First-principles data

At the r²SCAN-L level, the neutral point defect Y_{Mg} in MgY2N (space group P63/mmc, hexagonal) (cell size N_atoms = 32) shows a D(E) averaged from about 0.4 eV below to about 0.4 eV above E_F of 0.877 states/eV per atom.
According to HISS, the neutral point defect V_{Y} (next to 10 Al, 2 Au, 3 Pd and 2 Y) in Y2PdAuAl4 (space group Amm2, orthorhombic) (cell size N_atoms = 32) has a D(E) averaged from about 0.4 eV below to about 0.4 eV above E_F of 0.293 states/eV per atom.
At the r2SCAN meta-GGA level, the neutral point defect Co_{Al} in TiCoNi2Al4 (space group P4/mmm, tetragonal) (cell size N_atoms = 32) shows a D(E) averaged from about 0.4 eV below to about 0.4 eV above E_F of 0.558 states/eV per atom.
According to WC, MnFePd3Ni3 (space group P4mm, tetragonal) has a D(E) averaged from about 0.4 eV below to about 0.4 eV above E_F of 0.739 states/eV per atom, a spin polarization near E_F of -32.91 % and a largest local magnetic moment (spin contribution) of 3.643 μB.
At the r2SCAN meta-GGA level, the point defect Zr_{Ti} in TiTaN (space group P3m1, trigonal) (16.7% Zr doping) shows a D(E) averaged from about 0.4 eV below to about 0.4 eV above E_F of 0.303 states/eV per atom.
At the HSEsol level, C substituting for O in Sc3ZnO (space group P63/m) (1 in 6) shows a D(E) averaged from about 0.4 eV below to about 0.4 eV above E_F of 0.556 states/eV per atom.
At the r2SCAN meta-GGA level, In substituting for Ag (next to 5 Ag and 7 Au) in Au7Ag5 (space group C2/m) (1 in 15) (remark: doubtful) shows a D(E) averaged from about 0.4 eV below to about 0.4 eV above E_F of 0.236 states/eV per atom.
According to HSE06 hybrid DFT, Ca2RuSi2 (space group C2/m) has a D(E) averaged from about 0.4 eV below to about 0.4 eV above E_F of 0.390 states/eV per atom.
At the r²SCAN-L level, Ta7NbC8 (space group P2/m, monoclinic) shows a D(E) averaged from about 0.4 eV below to about 0.4 eV above E_F of 0.313 states/eV per atom.
According to r2SCAN meta-GGA, the neutral point defect V_{Ga} in Sc2PdGa3 (space group P63/mmc, hexagonal) (cell size N_atoms = 36) has a D(E) averaged from about 0.4 eV below to about 0.4 eV above E_F of 0.725 states/eV per atom.
At the HSE06 hybrid DFT level, the point defect Sn_{Ge} (7-fold site) in ZrNi2Ge3 (space group I4/mmm, tetragonal) (substituted fraction x = 1/12) shows a D(E) averaged from about 0.4 eV below to about 0.4 eV above E_F of 0.268 states/eV per atom.
According to r²SCAN+rVV10, the point defect S_{Se} (site 1 of 2) in Nb2MoSe2Te4 (space group P3m1, trigonal) (substituted fraction x = 1/8) (remark: doubtful: the cells may differ in a second way, such as a distortion that only some of them made, so their differences needn't come from the stated change) has a D(E) averaged from about 0.4 eV below to about 0.4 eV above E_F of 0.599 states/eV per atom.
According to r²SCAN+rVV10, the point defect Mn_{V} (site 1 of 2) in bixbyite vanadium trioxide (substituted fraction x = 1/16) has a D(E) averaged from about 0.4 eV below to about 0.4 eV above E_F of 0.425 states/eV per atom, a spin polarization near E_F of 99.99 %, a total magnetic moment per cell of 34 μB and a largest local magnetic moment (spin contribution) of 4.135 μB.
According to HSE06 hybrid DFT, the point defect Cd_{Pd} (site 1 of 3) in Sr2Pd4ZnP3 (space group P-4m2, tetragonal) (substituted fraction x = 1/16) has a D(E) averaged from about 0.4 eV below to about 0.4 eV above E_F of 0.344 states/eV per atom.
At the DFT (PBEsol) level, the neutral point defect V_{Ba} in BaCa2LaNi (space group P4/mmm, tetragonal) (cell size N_atoms = 30) shows a D(E) averaged from about 0.4 eV below to about 0.4 eV above E_F of 1.005 states/eV per atom.
According to r2SCAN meta-GGA, the neutral point defect Sn_{Pd} in Ca2RhPdSn4 (space group Amm2, orthorhombic) (cell size N_atoms = 32) has a D(E) averaged from about 0.4 eV below to about 0.4 eV above E_F of 0.360 states/eV per atom.